Computed values

SevenNet-l3i5 (machine-learned potential) run on AuCu4Zn4 (I4/mmm) finished: enthalpy of formation = -0.11 eV atom⁻¹
r2SCAN+D3(BJ) run on Bi4Sb2Se4Te5 (Cm), two-dimensional crystal, 1 layer thick finished: enthalpy of formation = -0.21 eV atom⁻¹
r2SCAN+SOC run on PbSe2Sr (P4/mmm) (remark: doubtful: it includes the strain energy of another functional's geometry) finished: enthalpy of formation = -1.48 eV atom⁻¹
DFT (LDA) run on Al3V2 (C2/m) (remark: doubtful: it includes the strain energy of another functional's geometry) finished: enthalpy of formation = -0.23 eV atom⁻¹
rev-vdW-DF2 run on SrPb2F6 (Immm) (remark: doubtful: it includes the strain energy of another functional's geometry) finished: enthalpy of formation = -2.98 eV atom⁻¹
DFT-r2SCAN run on Y6As2P3Bi (C2) finished: enthalpy of formation = -1.70 eV atom⁻¹
DFT-PBEsol run on Ca2Ga4Ge2LaSi2Y (C2/m) finished: enthalpy of formation = -0.61 eV atom⁻¹
DFT-r2SCAN run on FePdAl2 (P4/mmm) (remark: doubtful: it includes the strain energy of another functional's geometry) finished: enthalpy of formation = -0.58 eV atom⁻¹
MACE-MPA-0 (machine-learned potential) run on Se5TeTi6 (Cmm2) (remark: doubtful: it includes the strain energy of another functional's geometry) finished: enthalpy of formation = -0.99 eV atom⁻¹
DFT-r2SCAN run on Co5Ir3Mo8 (Fmm2) finished: enthalpy of formation = -0.01 eV atom⁻¹
DFT-PBEsol run on Zr6NO2 (Pnnm) finished: enthalpy of formation = -1.72 eV atom⁻¹
MACE-MPA-0 (machine-learned potential) run on Ti2WCo3Ge3 (Amm2) finished: enthalpy of formation = -0.41 eV atom⁻¹
PET-OMAD-S (machine-learned potential) run on GeLaNZn2 (Cmcm) finished: enthalpy of formation = -0.56 eV atom⁻¹
vdW-DF-cx run on S4SnV (P2_1/c) (remark: doubtful: it includes the strain energy of another functional's geometry) finished: enthalpy of formation = -0.61 eV atom⁻¹
DFT-PBEsol run on CrMnTiV (F-43m) finished: enthalpy of formation = -0.15 eV atom⁻¹
MACE-MPA-0 (machine-learned potential) run on HgMgS2 (Cm) finished: enthalpy of formation = -0.77 eV atom⁻¹
DFT-r2SCAN run on Al2InIr3 (P4/mmm) finished: enthalpy of formation = -0.74 eV atom⁻¹
SevenNet-l3i5 (machine-learned potential) run on AgAu3Cs6I2 (C2) finished: enthalpy of formation = -0.69 eV atom⁻¹
WC run on Ni4PdS8 (F-43m) (remark: doubtful: it includes the strain energy of another functional's geometry) finished: enthalpy of formation = -0.40 eV atom⁻¹
PET-OMat-S (machine-learned potential) run on Al4As3ScSe3 (Pmm2) finished: enthalpy of formation = -0.68 eV atom⁻¹
DFT-PBEsol run on Al3GaS2Se4 (P1) (remark: doubtful: it relaxed to a cell whose proportions differ from the given one's by over 8%) finished: enthalpy of formation = -0.80 eV atom⁻¹
r2SCAN+rVV10 run on Pt2S2Se4Ta (Cm) (remark: doubtful: it includes the strain energy of another functional's geometry) finished: enthalpy of formation = -0.61 eV atom⁻¹
DFT-r2SCAN run on AsBiIn4PSb (Pm) finished: enthalpy of formation = -0.22 eV atom⁻¹
MACE-MPA-0 (machine-learned potential) run on CaO6Pd2Sr (Amm2) finished: enthalpy of formation = -1.57 eV atom⁻¹